AlB2-type ScB2 (P6/mmm) / PBEsol / density of states within about 0.4 eV of the Fermi energy 0.295 states/eV per atom / Drude plasma energy ħω_p averaged over directions 5.672 eV / basal-plane Drude plasma energy ħω_p 5.801 eV / c-axis Drude plasma frequency 5.402 eV / directionally averaged resistivity–mean free path product 9.655 10⁻¹⁶ Ω m² / ρλ figure of merit for basal-plane transport 9.115 10⁻¹⁶ Ω m²
AgZn2Al3 intermetallic (P2/m, #10) / PBEsol / density of states within about 0.4 eV of the Fermi energy 0.314 states/eV per atom / highest Γ-point phonon frequency of the simulation cell 312.1 cm-1
CuSiTe3 (R-3, #148) / LDA / density of states within about 0.4 eV of the Fermi energy 0.645 states/eV per atom
Ru4ZrGe3 (Im-3m) / rev-vdW-DF2 / density of states within about 0.4 eV of the Fermi energy 0.374 states/eV per atom / mixing energy relative to RuGe and RuZr in the Pm-3m structure -32.95 meV/atom